* Cl_i in a-InGaZnO4 (quench rate 270 K/ps): HSE (remark: a learned potential made the glass; not checked against measurements; a lower hop is often missed; one hop doesn't show how mobile it is) standard deviation over sites of the lowest single-hop barrier (charge -1, Cl moves to another place) 0.51 eV
* dimerized (100) surface of Si0.5Ge0.5 with (2×1) periodicity and one hydrogen atom adsorbed on each dimer atom, C atom (in C4H12NSi; bonded to 2 H, N and C; one of 2 alike) of the adsorbed product of the step Si-H* + SiH2(NEt2)2 → Si-SiH2(NEt2)* + HNEt2, at a coverage of 0.82/nm²: HSE06 ΔSCF on r²SCAN+rVV10 geometries (remark: its lab check passed, but had no case like this; one random arrangement of the alloy; the product may have lower forms) core-level C 1s binding energy (from the vacuum level of the adsorbate-free surface, calibrated to one measured line) 290.50 eV
* nitrogen on the oxygen site near the interface of a-HfO2 on a-SiO2, 1.3 Å from interface 1 in a-HfO2, coordinated by 3 Hf: HISS (remark: one site in one model; includes a wider rearrangement of the stack; not converged with the cell's size; an unsure charge correction; the same calculation in HSE06 missed its lab check) transition level above valence band of amorphous HfO2 (+5/+2) 2.08 eV
* diamond (C), boron–hydrogen complex (B_C–H_i), μ_tot(q = -1) = 1 μB, μ_tot(q = -2) = 0 μB: HSE (remark: the pair isn't bound at some charges) transition level above valence band (-1/-2) 5.02 eV, transition level below conduction band (-1/-2) 0.28 eV
* substitutional fluorine impurity (F_O) in amorphous In-Ga-Zn-O of composition In:Ga:Zn = 1:1:2, avg. of 4 sites, 1 In + 2 Zn around the defect anion, EF = E_CBM, vs. ½F2 and ½O2: HSE (remark: a learned potential made the glass; not checked against measurements) formation energy (charge +1) -0.66 eV
* bare Co(0001), N atom (bonded to C and N, and to Co of the surface) of intact adsorbed 1,2,4-triazole, coverage 1.19 per nm²: RPBE ΔSCF on r²SCAN+rVV10 geometries (remark: its lab check passed, but had no case like this) core-level N 1s binding energy (from the Fermi level, calibrated to one measured line) 400.13 eV
* GaN:Mg,Zr (8.33 and 8.33 cat%, respectively), layered hexagonal structure with the layers fixed flat, on a wurtzite-phase (0001) template at +2% epitaxial strain, single quasirandom Ga40Mg4Zr4N48 supercell: r²SCAN (remark: not checked against measurements) energy relative to the wurtzite film 342.2 meV per formula unit
* cubic ScAl (Pm-3m, No. 221), vacancy-mediated palladium diffusion, substitutional on the Al site, paired with V_Al: RPBE on r²SCAN geometries (remark: not checked against measurements) solute-vacancy binding energy (positive if they attract) 0.17 eV
* the aqueous cleavage of the W-O bond of WO2(OH)-OWO2OH (a cluster model of WO3) by water, 2 further explicit waters, in pure water, hydrolysis: B3LYP-D4/C-PCM (remark: this method missed its lab check; rough, as its top isn't a saddle; the metal has fewer neighbors than in many solids, so may react far more easily than its film; the metal may hold too few waters; ωB97M-V's barriers on metals are below measured ones; forms with a further bridge, which can be much lower, were left out) Gibbs energy rise at 25 °C (between the two points that set ωB97M-V's barrier) 27.9 kJ/mol
* Ru(0001) slab with an ordered (2×2) overlayer of O adatoms in threefold hcp positions (¼ monolayer), P atom (bonded to 3 Cl, and to Ru of the surface) of intact adsorbed PCl3, at a coverage of 0.99/nm²: r²SCAN ΔSCF on r²SCAN+rVV10 geometries (remark: its lab check passed, but had no case like this; at best metastable, as a reacted form is lower) core-level P 2p3/2 binding energy (from the Fermi level, calibrated to one measured line) 132.13 eV
* orthorhombic MoO3, boron on the molybdenum site (B_Mo): HSE zero phonon line (hole capture at charge 0) 2.28 eV
* diffusion of the interstitial H along the coincidence interface of Si-terminated CoSi2(111) with two sheets of graphene, 3:7 coincidence cell, 10.9° rotation, graphene strained 0.1% and 0.1%: r²SCAN+rVV10 (remark: the same calculation in r2SCAN missed its lab check; an idealized interface) segregation energy from the same defect in bulk CoSi2 (negative if bound) -1.43 eV
* amorphous Ta2O5 surface with OH at an areal density of 4.7 nm⁻², N atom (in C7H12HfNO; bonded to 2 C and Hf; accepting an H bond from O) of the adsorbed product of the step O-Hf(C5H5)(NMe2)2* + H2O → O-Hf(C5H5)(NMe2)(OH)* + HNMe2 (earlier: HfCp(NMe2)3 binds at O-H and loses NMe2 as HNMe2), at a coverage of 0.79/nm²: r²SCAN on r²SCAN+rVV10 geometries (remark: one small patch, and a learned potential made the glass; the surface is metastable, as it has a lower form; the product may have lower forms) Bader charge of N (ground state) -1.29 e, Bader charge of N (with the core hole, counting its charge) -1.20 e, adsorbate's gain of Bader electrons with the core hole (which overstates the charge transfer) 0.19
* HfZrO4 (Pc, No. 7), strontium–strontium complex (Sr_Hf–Sr_Hf), polar orthorhombic phase, Hf and Zr in alternate (001) planes, charge -1, spin 1/2, about C1 symmetry, nucleus: Zr with 7 O at 2.03 to 2.38 Å, 2.11 Å from the atom with the most spin: DD-PBE0 on HSE06 geometries (remark: this charge is never the stable one; the isotropic part is numerically unsure by about 3 MHz; the isotropic part lacks core polarization) isotropic ⁹¹Zr hyperfine coupling a 14.0 MHz
* β-Si3N4(10-10) with 9.1 × 10¹⁴ H atoms/cm² adsorbed on the previously clean surface, in-plane supercell area: 1.32 nm2: r²SCAN+rVV10 (remark: a rebuilt layer, which a real surface needn't reach; from a provisional projection) mean ICOHP of the intact back bonds to N before the modification (surface Si bonded to 1 H of the added atoms) -9.27 eV, mean ICOHP of the intact back bonds to N after the modification (surface Si bonded to 1 H of the added atoms) -7.91 eV
* GaN, sodium on the gallium site (Na_Ga), charge -1, Cs but nearly C3v symmetry, atom: the defect's Na, with 4 N as neighbours: r²SCAN (remark: a nearby empty level may soften the modes too much) on-site force constant (stiffest axis, with all other atoms held) 8.64 eV/Å², on-site force constant (middle axis, with all other atoms held) 7.99 eV/Å², on-site force constant (softest axis, with all other atoms held) 7.21 eV/Å²
* clean Ge(100)-p(2×2) with buckled dimers, N atom (in NH2; bonded to 2 H, and to Ge of the surface) of the adsorbed product of the step NH3 → NH2* + H* (NH3 dissociates at a bond to H), at a coverage of 0.78/nm²: PBEsol ΔSCF on r²SCAN+rVV10 geometries (remark: the product may have lower forms) core-level N 1s binding energy (from the vacuum level of the adsorbate-free surface, calibrated to one measured line) 402.57 eV
* Pca2₁ Hf0.5Zr0.5O2 with 6.25% Tm on cation sites, compensated by vacancies on 1.56% of O sites, fully relaxed (zero stress), one Hf15Zr15Tm2O63 SQS realization, single ferroelectric domain, Voigt axes 1 ∥ long lattice vector and 3 ∥ P counted from fluorite: r²SCAN (remark: not checked against measurements) piezoelectric constant d33 -1.6 pm/V, piezoelectric constant d31 -2.8 pm/V, piezoelectric constant d32 -2.4 pm/V, piezoelectric constant d15 -3.0 pm/V, piezoelectric constant d24 7.6 pm/V, piezoelectric constant d33,f of a clamped film (along c) -3.18 pm/V
* A-type La2O3, germanium–oxygen complex (Ge_La–O_i), charge +2, spin 1/2, about C1 symmetry, nucleus: La with 7 O at 2.31 to 2.72 Å, 3.64 Å from the atom with the most spin: HSE net spin on the atom (in its Voronoi cell) 0.005 electrons, net s spin on the atom (in its PAW sphere) 0.001 electrons, net p spin on the atom (in its PAW sphere) 0.003 electrons, net f spin on the atom (in its PAW sphere) 0.001 electrons
* gaseous BH(tBu)2, name: bis(tert-butyl)borane: binary-encounter-Bethe (BEB) theory on Hartree-Fock orbitals with an ωB97M-V threshold (remark: not checked against measurements) total electron-impact ionization cross section at 10 eV 0.0586 Å², total electron-impact ionization cross section at 12 eV 0.405 Å², total electron-impact ionization cross section at 15 eV 2.13 Å², total electron-impact ionization cross section at 20 eV 7.33 Å², total electron-impact ionization cross section at 30 eV 15.3 Å², total electron-impact ionization cross section at 50 eV 22.0 Å²
* diamond cubic Si (Fd-3m), Sb on Si's site next to Te on Si's site, charge 0, spin 1/2, about C3v symmetry, nucleus: Sb with 3 Si at 2.54 Å and 1 Te at 3.25 Å, part of the defect, 4.05 Å from the atom with the most spin: r²SCAN on HSE06 geometries (remark: the cell is far too small for this state) quadrupole coupling eQVzz/h of ¹²¹Sb 201 MHz, net spin on the atom (in its Voronoi cell) 0.009 electrons
* (110) cubic PbSe surface (Fm-3m, No. 225), 17.5 Å slab model cleaved along a stepped path, 6.18 Å by 8.74 Å cell, Se atom 2.02 Å deeper than the atom nearest the vacuum: r²SCAN Bader charge -0.92 e, shortest Se-Pb distance 2.841 Å
* amorphous InGaZnO_x (In/Ga/Zn molar ratio 2/1/2), In atom (with a share of the trapped electrons; neighbours O at 2.16, 2.22 and 2.25 Å; H at 2.29 Å; nearest metal Zn at 2.95 Å; 1.82 Å from the defect) at an O vacancy holding one H (charge -1; as H on metal; the missing O was bonded to 3 In and 1 Zn; nearest metals In at 1.8 Å, In at 2.2 Å, Zn at 2.2 Å, In at 2.3 Å and Zn at 3.7 Å): LAK on r²SCAN geometries (remark: such values missed their lab check, which had only other elements; a learned potential made the glass; it may ionize in a larger cell; metals trap two of the electrons, and in HSE06 such forms are almost never as stable as charge +1) quadrupole coupling C_Q of ¹¹⁵In -248 MHz, field-gradient asymmetry η 0.17
* elementary step N(CH3)2* → CH3NCH2* + H* at the Si/Ti-terminated (0001) surface of Ti5Si3: RPBE//rev-vdW-DF2 (remark: not checked against measurements; the program warned about an electronic state) reaction energy (each species adsorbed separately) -1.05 eV